| Crystal | Symmetry | Case | Method | Remark | Result |
|---|---|---|---|---|---|
| potassium tantalum niobium oxide (K₃Ta₂NbO₉) | P3̄m1, trigonal | - | r²SCAN | - | lowest optical-branch frequency at the BZ center (negative for an imaginary mode) -115.1 1/cm; direction-averaged optical dielectric constant 5.178; directionally averaged long-wavelength refractive index 2.276; birefringence Δn (n_e − n_o) -0.003 |
| WHfNbO6 | P312 | - | PBEsol | - | average volume per atom 11 Å3/atom |
| AuLiCuPSe4 | I-4 | +1% uniaxial strain along [001] | r²SCAN | - | calculated band gap 0.7 eV |
| Ti6PdSb | Pm-3 | - | HSE06 | doubtful: it includes the strain energy of another functional's geometry | formation energy from the elements -0.4 eV atom⁻¹ |
| InAl₅P₄Sb₂ | P3m1, trigonal | - | PBEsol | without LO-TO splitting | maximum zone-center phonon frequency (no LO-TO splitting) 439 1/cm |
| silver copper indium sulfide (AgCuIn₂S₄) | I4̄2m, tetragonal | - | PET-OMat-S (machine-learned potential) | - | elastic stiffness c44 26.81 GPa; ν_H 0.354; polycrystalline P-wave velocity 4.241 km s⁻¹; S-wave velocity of the polycrystalline material 2.018 km s⁻¹; Debye characteristic temperature from elastic data 236.5 K |
| In₂AlBAs₄ | Amm2, orthorhombic | +2.25% biaxial strain parallel to (001) | r²SCAN | without LO-TO splitting | maximum zone-center phonon frequency (no LO-TO splitting) 506 1/cm |
| platinum silicide (Pt₃Si₂) | P3̄m1, trigonal | - | PBEsol | - | product of resistivity and electron mean free path along the c direction 12.29 10⁻¹⁶ Ω m² |